Computed values

As measured, unstrained SnO2 (P42/mnm) has an electronic permittivity of 4.1 (approximate value). As measured, unstrained SnO2 (tetragonal, P42/mnm) has a refractive index of 1.996 (at 589 nm). At the DFT (PBEsol) level, anatase-type SnO₂ (biaxially strained by +1.2% in the (001) plane) shows a lowest Γ-point phonon frequency excluding acoustic modes (imaginary reported as negative) of 142.5 cm⁻¹, an average high-frequency dielectric constant of 4.237 and a mean long-wavelength refractive index of 2.058. At the r2SCAN+rVV10 level, 6R-PbI₂ shows a lowest Γ-point phonon frequency excluding acoustic modes (imaginary reported as negative) of 59.97 cm⁻¹. At the PET-OMat-S (machine-learned potential) level, TaTi2N3 [R32] shows a lowest Γ-point phonon frequency excluding acoustic modes (imaginary reported as negative) of 229.8 cm⁻¹. According to MACE-MPA-0 (machine-learned potential), AuPd₃ [Pm3̄m] (lattice fixed to that of AuCu₃) has a lowest Γ-point phonon frequency excluding acoustic modes (imaginary reported as negative) of 164.4 cm⁻¹. According to r2SCAN meta-GGA, wurtzite BAs [P63mc] has a lowest Γ-point phonon frequency excluding acoustic modes (imaginary reported as negative) of 138.8 cm⁻¹. According to DFT (PBE), WMo [Cmmm] has a lowest Γ-point phonon frequency excluding acoustic modes (imaginary reported as negative) of 138.4 cm⁻¹. According to PET-OMat-S (machine-learned potential), ordered In₀.₅Ga₀.₅P [P3m1] (biaxially strained by -1.6% in the (0001) plane) has a lowest Γ-point phonon frequency excluding acoustic modes (imaginary reported as negative) of 59.93 cm⁻¹. According to SevenNet-0 (machine-learned potential), Pb₂HfRuO₆ [C2/m] has a lowest Γ-point phonon frequency excluding acoustic modes (imaginary reported as negative) of 22.71 cm⁻¹. At the SevenNet-l3i5 (machine-learned potential) level, Mg₂CdFeO₄ [P4/mmm] shows a lowest Γ-point phonon frequency excluding acoustic modes (imaginary reported as negative) of -294.4 cm⁻¹. According to DFT (PBE), PbCdSeTe [Pmm2] has a lowest Γ-point phonon frequency excluding acoustic modes (imaginary reported as negative) of 30.26 cm⁻¹, an average high-frequency dielectric constant of 8.334 and a mean long-wavelength refractive index of 2.887. According to r2SCAN meta-GGA, NiAl₂ [P3̄m1] has a lowest Γ-point phonon frequency excluding acoustic modes (imaginary reported as negative) of 176.6 cm⁻¹. According to rev-vdW-DF2, AlP [P6₃/mmc] has a lowest Γ-point phonon frequency excluding acoustic modes (imaginary reported as negative) of -124.6 cm⁻¹. According to r2SCAN meta-GGA, Sr₂PdO₃ [Immm] ((100)-plane biaxial strain: +1.5%, cell clamped out of plane) has a lowest Γ-point phonon frequency excluding acoustic modes (imaginary reported as negative) of -65.03 cm⁻¹. At the DFT (PBEsol) level, cotunnite-type BaH₂ shows a lowest Γ-point phonon frequency excluding acoustic modes (imaginary reported as negative) of 61.02 cm⁻¹ and an average high-frequency dielectric constant of 4.590. At the MACE-MPA-0 (machine-learned potential) level, SiO₂ [Pna2₁] (uniaxial [001] strain of +1.6%) shows a lowest Γ-point phonon frequency excluding acoustic modes (imaginary reported as negative) of 85.03 cm⁻¹. According to MACE-MPA-0 (machine-learned potential), SrCaVO₄ [I4mm] has a lowest Γ-point phonon frequency excluding acoustic modes (imaginary reported as negative) of 78.52 cm⁻¹.